Computed values

Q: What does r2SCAN meta-GGA give for Ga₃P₂Sb in P3m1 ((0001) plane strained biaxially by -1%)?
A: The volume is 22.6 A^3/atom.

Q: What does PET-OMat-S (machine-learned potential) give for Pt₂Si₃ in P6₃/mmc (ε_[11̄00] = +2%, uniaxial)?
A: The volume is 16.4 A^3/atom.

Q: What does GGA-PBE give for Mg₃S₂Te in P3m1?
A: The formation energy per atom is -1.19 eV/atom.

Q: What does SevenNet-l3i5+D3(BJ) (machine-learned potential) give for ScNbCl8 in P2?
A: The volume is 26.6 A^3/atom.

Q: What does GGA-PBEsol give for ordered ZrGe₀.₅Si₀.₅O₄ in P4̄m2 ((100) plane strained biaxially by +1.5%)?
A: The E(ε) − E(0) is 3.376 meV per atom and the avg. in-plane stress (+ = tension) is 1.592 GPa.

Task: estimate the GGA-PBEsol result for TiSiO₄ (titanium orthosilicate) in Cmmm.
Answer: VRH shear modulus G 149.7 GPa and Hill Young's modulus E_H 375.9 GPa

Q: What does GGA-PBEsol give for PbHgSe2 in R-3m?
A: The DOS within ~0.2 eV of E_F is 0.199 states/eV per atom and the average v_F is 5.084 10⁵ m/s.

Task: estimate the revTPSS result for GaVO₄ (gallium vanadate) in Cmmm.
Answer: effective mass of electrons 0.73 m0